At the an independent-particle absorption spectrum (r²SCAN+rVV10, shifted to HSE06's gap) level, Tl₂SnTeSe₄ (No. 140) shows a calculated blueshift of the optical absorption onset from the electronic band gap of 0.03 eV, a birefringence value (Δn) at λ = 589 nm of 1.753 and an optical constant n at 589 nm of 4.88. At the an independent-particle absorption spectrum (r²SCAN+rVV10, shifted to HSE06's gap) level, Cs₂LiNbTe₄ (No. 70) shows a calculated blueshift of the optical absorption onset from the electronic band gap of 0.17 eV, a birefringence value (Δn) at λ = 589 nm of 0.453 and an optical constant n at 589 nm of 2.91. At the an independent-particle absorption spectrum (r²SCAN+rVV10, shifted to HSE06's gap) level, Ag₂HgSiSe₂S₂ (No. 31) shows a calculated blueshift of the optical absorption onset from the electronic band gap of 0.43 eV, a birefringence value (Δn) at λ = 589 nm of 0.333 and an optical constant n at 589 nm of 2.92. At the an independent-particle absorption spectrum (r²SCAN+U, shifted to HSE06's gap) level, inverse spinel nickel ferrite (No. 74) (gap: HSE06, wavelength: 589, thickness: 50) shows a calculated blueshift of the optical absorption onset from the electronic band gap of 0.56 eV, an optical constant n at 589 nm of 2.39 and a birefringence value (Δn) at λ = 589 nm of 0.095. Measurements on NiFe2O4 (trevorite, Fd-3m) find a refractive index of 2.3 (at 589 nm).